First-principles data

[HSE06 hybrid DFT] Ag2MgScF7 (space group No. 44): electronic contribution to the dielectric constant = 2.34, index of refraction (n) = 1.53, optical birefringence = 0.017, normal-incidence reflectivity from ε_∞ = 0.044, electronic polarizability = 11.2 Å³ per formula unit
[r2SCAN meta-GGA] Nb4Co5Bi5 (space group I-4), at 600 K: median mean free path of heat carriers = 47 nm, v_median of heat-carrying phonons = 2.3 km s⁻¹, median relaxation time τ of the heat carriers = 19 ps
[r2SCAN and HSE06] SrCuAs2O7 (space group No. 14): ε(0) = 8.0
[r2SCAN+rVV10] MoSeS (space group P-6m2), at 600 K: κ_lat (a axis) = 34 W/m-K, κ_lat (b axis) = 34 W/m-K, κ_L,c = 0.70 W/m-K
[r2SCAN meta-GGA] LiAuF6 (space group R-3), at 300 K: frequency ω at which the normalized cumulative κ_L of 100 nm grains reaches 50% = 49 cm⁻¹, frequency ω at which the normalized cumulative κ_L of 100 nm grains reaches 90% = 219 cm⁻¹
[r2SCAN+rVV10] Hg2SnSiAs4 (space group I-4) (remark: may be too low, without LO-TO splitting): ω_max = 386 cm⁻¹
[r2SCAN with spin–orbit coupling] LaYO2Te (space group No. 107), p-type carriers: thermoelectric power (TEP) at 600 K with doping of 1e+18 per cubic centimetre = 730 μV K⁻¹, thermoelectric power (TEP) at 600 K with doping of 1e+19 per cubic centimetre = 532 μV K⁻¹, thermoelectric power (TEP) at 600 K with doping of 1e+20 per cubic centimetre = 335 μV K⁻¹, thermoelectric power (TEP) at 600 K with doping of 1e+21 per cubic centimetre = 145 μV K⁻¹
[r2SCAN meta-GGA] LaAl3(BO3)4 (space group No. 155): rms thermal displacement of O atoms parallel to c at 298 K = 0.081 Å, r.m.s. amplitude of thermal vibration of O transverse to the c-axis at T = 298 K = 0.068 Å
[r2SCAN meta-GGA] CaZr(BO3)2 (space group No. 148), evaluated at temperature T = 600 K: frequency ω at which the normalized cumulative κ_L of 100 nm grains reaches 50% = 97 cm⁻¹, frequency ω at which the normalized cumulative κ_L of 100 nm grains reaches 90% = 246 cm⁻¹
[r2SCAN meta-GGA] Na2Ba2UO2S4 (space group No. 2): Fröhlich polaron coupling constant for holes = 4.69, stabilisation energy of the hole polaron = 151 meV, ⟨ħω_LO⟩ = 30 meV
[r2SCAN meta-GGA] CaMn2PN (space group No. 63) (remark: without LO-TO splitting): ω_max(Γ) = 725 cm⁻¹
[r2SCAN+rVV10] PbTe (space group Pm-3m): D(E_F) with spin-orbit interaction = 0.78 per eV per atom
[r2SCAN+rVV10] Cs2NiP2S6 (space group P21/c): u_rms(P) along a at 298 K = 0.101 Å, square root of the b-axis mean-square displacement of P at 298 K = 0.115 Å, rms thermal displacement of P atoms parallel to c at 298 K = 0.113 Å, u_rms(S) along a at 298 K = 0.119 Å, square root of the b-axis mean-square displacement of S at 298 K = 0.135 Å, rms thermal displacement of S atoms parallel to c at 298 K = 0.133 Å
[r2SCAN meta-GGA] Cu4Al (space group No. 198): λ_ep = 0.22, proportion of the total e-ph coupling strength λ carried by the three lowest-lying branches = 17 %, critical temperature for superconductivity = 0.00 K, anisotropic superconducting transition temperature = 0.00 K, γ (with electron-phonon mass enhancement) = 3.5 mJ/(K² mol of formula units), DOS at E_F summed over both spin channels = 0.25 per eV per atom
[HSE06 with spin–orbit coupling] NbPtGa (space group No. 216), p-type carriers: thermoelectric power (TEP) at 300 K with doping of 1e+18 per cubic centimetre = 422 μV K⁻¹, thermoelectric power (TEP) at 300 K with doping of 1e+19 per cubic centimetre = 236 μV K⁻¹, thermoelectric power (TEP) at 300 K with doping of 1e+20 per cubic centimetre = 123 μV K⁻¹, thermoelectric power (TEP) at 300 K with doping of 1e+21 per cubic centimetre = 55 μV K⁻¹
[r2SCAN meta-GGA] Pb2O3 (space group No. 14): highest polar longitudinal optical phonon frequency = 541 cm⁻¹
[r2SCAN meta-GGA] CaHfO3 (space group No. 167) (remark: has imaginary modes; without LO-TO splitting): ω_max(Γ) = 816 cm⁻¹
[r2SCAN meta-GGA] Zr2RuPdBi2 (space group No. 122), evaluated at temperature T = 600 K: wavenumber below which vibrational modes carry 50% of the heat current = 50 cm⁻¹, wavenumber below which vibrational modes carry 90% of the heat current = 90 cm⁻¹
[HSE06 with spin–orbit coupling] Zn2In2S5 (space group No. 160): intrinsic thermopower at 600 K with a scattering rate proportional to the density of states = -705 μV K⁻¹, intrinsic thermopower at 900 K with a scattering rate proportional to the density of states = -469 μV K⁻¹
[r2SCAN meta-GGA] SrTa2O6 (space group P4/mmm), at 300 K: frequency ω at which the normalized cumulative κ_L of 100 nm grains reaches 50% = 131 cm⁻¹, frequency ω at which the normalized cumulative κ_L of 100 nm grains reaches 90% = 322 cm⁻¹
[HSE06 with spin–orbit coupling] Cu3TaSe2S2 (space group No. 35), p-type carriers: thermoelectric power (TEP) at 600 K with doping of 1e+18 per cubic centimetre = 628 μV K⁻¹, thermoelectric power (TEP) at 600 K with doping of 1e+19 per cubic centimetre = 432 μV K⁻¹, thermoelectric power (TEP) at 600 K with doping of 1e+20 per cubic centimetre = 256 μV K⁻¹, thermoelectric power (TEP) at 600 K with doping of 1e+21 per cubic centimetre = 118 μV K⁻¹
[r2SCAN meta-GGA] Ag2CuPO4 (space group No. 1) (remark: signs depend on the cell's orientation): piezoelectric modulus e31 = -0.19 C m⁻², piezoelectric modulus e32 = 0.34 C m⁻², piezoelectric modulus e33 = -0.06 C m⁻², piezoelectric modulus e34 = 0.44 C m⁻², piezoelectric modulus e35 = 0.07 C m⁻², piezoelectric modulus e36 = -0.30 C m⁻²
[r2SCAN with spin–orbit coupling] TaSbO5 (space group No. 15), electrons in the conduction band: thermoelectric power (TEP) at 600 K with doping of 1e+18 per cubic centimetre = -609 μV K⁻¹, thermoelectric power (TEP) at 600 K with doping of 1e+19 per cubic centimetre = -412 μV K⁻¹, thermoelectric power (TEP) at 600 K with doping of 1e+20 per cubic centimetre = -224 μV K⁻¹, thermoelectric power (TEP) at 600 K with doping of 1e+21 per cubic centimetre = -89 μV K⁻¹
[HSE06 with spin–orbit coupling] Sr2Zn2O2SeS (space group P3m1), holes: thermoelectric power (TEP) at 600 K with doping of 1e+18 per cubic centimetre = 533 μV K⁻¹, thermoelectric power (TEP) at 600 K with doping of 1e+19 per cubic centimetre = 336 μV K⁻¹, thermoelectric power (TEP) at 600 K with doping of 1e+20 per cubic centimetre = 153 μV K⁻¹, thermoelectric power (TEP) at 600 K with doping of 1e+21 per cubic centimetre = 67 μV K⁻¹
[r2SCAN+rVV10] Ba2OI2 (space group No. 72), evaluated at temperature T = 600 K: median mean free path of heat carriers = 3.9 nm, v_median of heat-carrying phonons = 1.5 km s⁻¹, median relaxation time τ of the heat carriers = 2.4 ps
[r2SCAN meta-GGA] hexagonal perovskite Ba3MgSb2O9: rms thermal displacement of Ba atoms parallel to c at 298 K = 0.091 Å, r.m.s. amplitude of thermal vibration of Ba transverse to the c-axis at T = 298 K = 0.081 Å, rms thermal displacement of Mg atoms parallel to c at 298 K = 0.074 Å, r.m.s. amplitude of thermal vibration of Mg transverse to the c-axis at T = 298 K = 0.075 Å, rms thermal displacement of Sb atoms parallel to c at 298 K = 0.057 Å, r.m.s. amplitude of thermal vibration of Sb transverse to the c-axis at T = 298 K = 0.061 Å
[r2SCAN meta-GGA] SrLaMgTaO6 (space group Pc): u_rms(O) along a at 298 K = 0.083 Å, square root of the b-axis mean-square displacement of O at 298 K = 0.087 Å, rms thermal displacement of O atoms parallel to c at 298 K = 0.084 Å
[r2SCAN meta-GGA] Ti2Ru3As2 (space group No. 160) (remark: signs depend on the cell's orientation): piezoelectric modulus e15 = 0.30 C m⁻², piezoelectric modulus e22 = 0.49 C m⁻², piezoelectric modulus e31 = -0.29 C m⁻², piezoelectric modulus e33 = 0.17 C m⁻²
[r2SCAN meta-GGA] Ba2LaAsO6 (space group No. 225): atomic volume = 14.9 Å^3/atom
[HSE06 with spin–orbit coupling] Ag2ZrTe3 (space group No. 12): intrinsic carrier concentration n_i at T = 600 K = 6.1e+16 cm^-3, intrinsic carrier concentration n_i at T = 900 K = 1.4e+18 cm^-3
[r2SCAN meta-GGA] In5GaF8 (space group No. 82) (remark: signs depend on the cell's orientation): second-order non-linear optical coefficient d31 = -3.19 pm/V, second-order non-linear optical coefficient d14 = 1.07 pm/V
[r2SCAN+rVV10 and HSE06] CrSBr (space group No. 59): electronic contribution to the dielectric constant = 6.40, phonon contribution to the static permittivity = 2.70, index of refraction (n) = 2.53, optical birefringence = 0.697, normal-incidence reflectivity from ε_∞ = 0.188, electronic polarizability = 10.2 Å³ per formula unit